Compound  Case  Theory  Remark  Result
OH-terminated amorphous HfO₂ (6.7 OH nm⁻²)  reaction O-H* + HfI4 → O-HfI3* + HI at a full inhibitor layer of bis(dimethylamino)dimethylsilane (bound by SiMe2(NMe2)2 + H* → SiC4H12N* + C2H7N; 1.7 per nm²), less one molecule per cell,, in-plane cell area 1.19 nm², pressure of the gas 10 Pa  transition-state theory on optB88-vdW//r2SCAN+rVV10  not checked against measurements; from a constrained structure, not a true saddle; one patch of a glass that a learned potential made; other bonds change too; the top may be a constrained point on the way into the layer; with estimated vibrations  log10 of the reverse rate constant in s⁻¹ (250 °C) 1.3
pristine Mo(110)  reaction MoO2Cl2 → MoO2Cl2* (between the inhibitors) at a full inhibitor layer of trimethoxy(propyl)silane (bound by Si(nPr)(OMe)3 → SiC5H13O2* + CH2O* + ½ H2; 2.0 per nm²), in-plane cell area 1.54 nm², pressure of the gas 10 Pa  transition-state theory on optB88-vdW//r2SCAN+rVV10  not checked against measurements; from a constrained structure, not a true saddle; the top may be a constrained point on the way into the layer; with estimated vibrations  log10 of the reverse rate constant in s⁻¹ (400 °C) -5.8; log10 of the reaction probability per collision (400 °C) 0.0
bare TiN(100)  reaction MoOCl4 → MoOCl3* + Cl* at a full inhibitor layer of acetylacetone (enol) (bound by Hacac → C5H7O2* + ½ H2; 3.4 per nm²), 1.78 nm² cell, gas at 10 Pa  transition-state theory on r2SCAN+rVV10  not checked against measurements; a product has no bond to the surface, and might desorb; each molecule is taken to wait as the bound ion; its electronic state is in doubt; with estimated vibrations  log10 of the reverse rate constant in s⁻¹ (400 °C) 4.0
bare C54 TiSi₂(001) surface  reaction Hf(NMe2)4 → C8H23HfN4* + H* (by C-H scission; Hf(NMe2)4 = tetrakis(dimethylamido)hafnium) at a full inhibitor layer of acetylacetone (enol) (bound by Hacac → C5H7O2* + H*; 2.6 per nm²), in-plane cell area 1.57 nm², pressure of the gas 10 Pa  transition-state theory on r2SCAN+rVV10  not checked against measurements; other bonds change too; the slab has a lower form; with estimated vibrations  log10 of the reverse rate constant in s⁻¹ (250 °C) -3.2
bare Cu(111)  reaction HfCp(NMe2)3 → C11H22HfN3* + H* (by C-H scission; HfCp(NMe2)3 = (cyclopentadienyl)tris(dimethylamido)hafnium) at a full inhibitor layer of methanethiol (bound by MeSH → CH3S* + ½ H2; 6.1 per nm²), less one molecule per cell,, 1.48 nm² cell, gas at 10 Pa  transition-state theory on optB88-vdW//r2SCAN+rVV10  not checked against measurements; a product has no bond to the surface, and might desorb; an unconfirmed saddle; the inhibitors move aside, over an unknown barrier; with estimated vibrations  log10 of the reverse rate constant in s⁻¹ (250 °C) 11.6
bare W(110)  reaction Mo(C6H6)2 → C12H11Mo* + H* (by C-H scission), 1.13 nm² cell, gas at 10 Pa  transition-state theory on optB88-vdW//r2SCAN+rVV10  r2SCAN+rVV10 missed its lab check on sticking probabilities; crowded by its periodic images  log10 of the reverse rate constant in s⁻¹ (250 °C) 3.6
amorphous SiO₂ slab terminated by 4.1 F per nm²  reaction F* + HfCp(NMe2)3 → NMe2* + Hf(C5H5)F(NMe2)2 (HfCp(NMe2)3 = (cyclopentadienyl)tris(dimethylamido)hafnium), in-plane cell area 1.45 nm², pressure of the gas 10 Pa  transition-state theory on rev-vdW-DF2//r2SCAN+rVV10  this method missed its lab check on sticking probabilities; a higher saddle may lie on the way; a lower path may exist; one patch of a glass that a learned potential made; the slab has a lower form  log10 of the reverse rate constant in s⁻¹ (250 °C) 6.0; log10 of the reaction probability per collision (250 °C) -2.8
bare Ru(0001)  reaction Hf(NMe2)4 → C8H23HfN4* + H* (by C-H scission; Hf(NMe2)4 = tetrakis(dimethylamido)hafnium) at a full inhibitor layer of (dimethylamino)trimethylsilane (bound by SiMe3(NMe2) → SiC5H14N* + ½ H2; 1.9 per nm²), less one molecule per cell,, 1.57 nm² cell, gas at 10 Pa  transition-state theory on rev-vdW-DF2//r2SCAN+rVV10  not checked against measurements; an unconfirmed saddle; the inhibitors move aside, over an unknown barrier; with estimated vibrations  log10 of the reverse rate constant in s⁻¹ (250 °C) 3.5; log10 of the reaction probability per collision (250 °C) 0.0
OH-terminated amorphous Al₂O₃ (7.2 OH nm⁻²)  reaction OH* + triazole → C2H2N3* + H2O (triazole = 1,2,4-triazole), in-plane cell area 1.11 nm², pressure of the gas 10 Pa  transition-state theory on optB88-vdW//r2SCAN+rVV10  r2SCAN+rVV10 missed its lab check on sticking probabilities; a lower path may exist; one patch of a glass that a learned potential made; other bonds change too; the slab has a lower form  log10 of the reverse rate constant in s⁻¹ (250 °C) 11.7; log10 of the reaction probability per collision (250 °C) -4.4
pristine Co(0001)  reaction C2H3O2* → C2H3O* + O* at a full inhibitor layer of acetic acid (bound by AcOH → C2H3O2* + ½ H2; 6.8 per nm²), in-plane cell area 1.47 nm²  transition-state theory on optB88-vdW//r2SCAN+rVV10  r2SCAN+rVV10 missed its lab check on layers' densities and losses; other bonds change too; the products may lie far above their lowest places  log10 of the reverse rate constant in s⁻¹ (250 °C) 12.9
amorphous Si₃N₄ slab terminated by F (4.3 per nm²) and NH (4.3 per nm²)  reaction N-H* + HfCp(NMe2)3 → N-Hf(C5H5)(NMe2)2* + HNMe2 (HfCp(NMe2)3 = (cyclopentadienyl)tris(dimethylamido)hafnium), in-plane cell area 1.16 nm², pressure of the gas 10 Pa  transition-state theory on HSE06-D3(BJ)//r2SCAN+rVV10  r2SCAN+rVV10 missed its lab check on sticking probabilities; crowded by its periodic images; its edge-sharing tetrahedra may be unusually reactive; one patch of a glass that a learned potential made; other bonds change too; the slab has a lower form  log10 of the reverse rate constant in s⁻¹ (250 °C) 4.1; log10 of the reaction probability per collision (250 °C) -5.1